DFT results

When the Sn_{Si}–V_{Si} pair in diamond cubic Si (Fd-3m) (charge +1, spin 1/2, about C2h symmetry, nucleus: Si with 4 Si at 2.36 to 2.39 Å, 3.92 Å from the atom with the most spin, mean of 2 alike) is calculated with r2SCAN on HSE06 geometries (remark: sensitive to the k-mesh), the Voronoi spin population of the atom is 0.015 electrons. We ran r2SCAN on HSE06 geometries on Cr on Si's site in 4H-SiC (P63mc) (4H polytype, charge -2, spin 2, on the quasi-cubic site of Si, about C3v symmetry, nucleus: Si with 4 C at 1.81 to 1.90 Å, 3.08 Å from the atom with the most spin, mean of 6 alike) and found that its Voronoi spin population of the atom is 0.039 electrons. When the point defect F_{O} in orthorhombic HfO₂ (Pca2₁) (charge 0, spin 1/2, on the O site with 3 Hf at a mean 2.10 Å, about C1 symmetry, nucleus: Hf with 7 O at 2.07 to 2.19 Å, 3.3 Å from the atom with the most spin) is calculated with DD-PBE0 on HSE06 geometries (remark: this charge is never the stable one; the electron may be partly the host's own), the Voronoi spin population of the atom is 0.072 electrons. When the Hf_{Si}–Oᵢ pair in alpha-quartz SiO₂ (P3₂21) (charge -1, spin 1/2, about C1 symmetry, nucleus: Si with 4 O at 1.59 to 1.63 Å, 2.96 Å from the atom with the most spin) is calculated with hybrid DFT (HSE06), the Voronoi spin population of the atom is 0.000 electrons.